Calculated properties

r2SCAN+rVV10 predicts that Pd1 Pt1 Se4 (P21/c) (+4.5% biaxial strain in the (001) plane, other dimensions held) has an E(ε) − E(0) of 54.09 meV/atom and a mean in-plane stress (negative in compression) of 7.974 GPa.

MACE-MPA-0 (machine-learned potential) predicts that Co1 Ir2 Ni1 (C2/m) (-0.75% uniaxial strain along [100]) has an E(ε) − E(0) of 0.946 meV/atom and a uniaxial stress (+ tensile, − compressive) of -3.134 GPa.

TPSS gives Sr2AsBr (R-3m) (+1.2% biaxial strain in the (0001) plane) an E(ε) − E(0) of 1.865 meV/atom and a mean in-plane stress (negative in compression) of 0.739 GPa.

DFT (r2SCAN) gives scheelite-type ScVO4 (I41/a) (-1.5% biaxial strain in the (001) plane) an E(ε) − E(0) of 5.425 meV/atom and a mean in-plane stress (negative in compression) of -5.674 GPa.

PET-MAD-S 1.6 (machine-learned potential) gives Ba1 Co2 N2 Pd2 Sr3 (Fmmm) (+1% biaxial strain in the (010) plane) an E(ε) − E(0) of 2.752 meV/atom and a mean in-plane stress (negative in compression) of 2.078 GPa.

DFT (PBEsol) gives F8 Mg1 Y2 (C2/m) (+3% uniaxial strain along [010], other dimensions held) an E(ε) − E(0) of 7.237 meV/atom and a uniaxial stress (+ tensile, − compressive) of 5.806 GPa.

vdW-DF-cx predicts that Al1 K3 P2 (Ibam) (+0.8% biaxial strain in the (001) plane) has an E(ε) − E(0) of 0.540 meV/atom and a mean in-plane stress (negative in compression) of 0.373 GPa.

PET-OMAD-S (machine-learned potential) gives TaRuSb (F-43m) (+2.4% uniaxial strain along [001]) an E(ε) − E(0) of 5.419 meV/atom and a uniaxial stress (+ tensile, − compressive) of 3.865 GPa.